DFT results

Calculations on the (001) surface of Cu14ZnSi4 (I-42d) with DFT-r2SCAN yield a work function of 4.6 eV. With DFT-r2SCAN, we obtain for the (10-10) surface plane of AlTi<sub>4</sub>C<sub>3</sub> (#194) a surface energy of 2.1 J/m². Calculations on NaKSb<sub>2</sub>Se<sub>2</sub>S<sub>2</sub> (#1) with r2SCAN+rVV10 yield a volume of 29 Å³ per atom. With DFT-r2SCAN, we obtain for Nb<sub>5</sub>Se<sub>4</sub> (#87) a volume of 19 Å³ per atom. With DFT-r2SCAN, we obtain for KMgPO4·H2O (Pmn21) (remark: without LO-TO splitting) a top optical phonon of 3578 cm⁻¹. With DFT-r2SCAN, we obtain for Al3CrZr24N32 (P-3m1) a volume of 12 Å³ per atom. With DFT-PBEsol, we obtain for Mg2HfZr3N6 (C2) a shear modulus of 156 GPa and a Young's modulus of 380 GPa. With Boltzmann equation in the hybrid HSE06, we obtain for Al<sub>6</sub>Ni<sub>5</sub>O<sub>14</sub> (#12) (temperature: 300) a mean width of the phonons, as a share of their frequency, at 300 K by the Boltzmann equation in HSE06 of 1.20 % and a share of the lattice thermal conductivity that is tunnelling between modes at 300 K by the Boltzmann equation in HSE06 of 5.00 %. Calculations on the (10-13) surface plane of HfScB<sub>4</sub> (#191) with DFT-r2SCAN yield a surface energy of 3.1 J/m². Calculations on the (10-14) surface plane of VThN<sub>3</sub> (#161) with DFT-r2SCAN yield a surface energy of 1.4 J/m². With DFT-r2SCAN, we obtain for IrAlSr<sub>2</sub>AsO<sub>3</sub> (#129) a density of 7.14 g/cm³, an energy above competing phases of 30 meV/atom, a cohesive energy of 5.61 eV/atom and a states at Fermi level of 0.16 per eV per atom. Calculations on CuBa<sub>2</sub>F<sub>6</sub> (#64) with r2SCAN+U+rVV10 yield a bulk modulus of 68 GPa. Calculations on NbTiScB<sub>6</sub> (#160) with DFT-r2SCAN yield a resistivity at 300 K of a square wire 8 nm wide in r2SCAN of 41.5 μΩ cm. Calculations on AlScCO (#164) with HSE06 with spin-orbit coupling where it matters, at 300 K yield a density-of-states mass of the electrons in HSE06 of 1.72 mₑ. Calculations on PtSeS (#160) with r2SCAN with the gap of HSE06, with independent particles yield a film's extinction coefficient k at 365 nm of 2.56 and a film's refractive index n at 365 nm of 3.31. With DFT-r2SCAN, we obtain for GaFe<sub>2</sub> (#71) an energy of formation of -0.1 eV per atom.